DFT results

At the r2SCAN with semicore states level, an O atom (bonded to 3 Ga and 1 Zn at 1.93 to 2.05 Å) in a-InGaZnO (In:Ga:Zn = 1:4:1) (undefected host, quenched structure no. 7) (remark: such values missed their lab check; a learned potential made the glass; the sign means little, as η is near 1) shows a C_Q(¹⁷O) of 1.15 MHz.
According to LAK on r2SCAN geometries, an O atom (bonded to 3 Ga at 1.87 to 1.92 Å) in amorphous ternary oxide containing gallium and zinc in a mole ratio of 1 to 1 (undefected host, quenched structure no. 3) (remark: such values missed their lab check; a learned potential made the glass) has a C_Q(¹⁷O) of 5.61 MHz.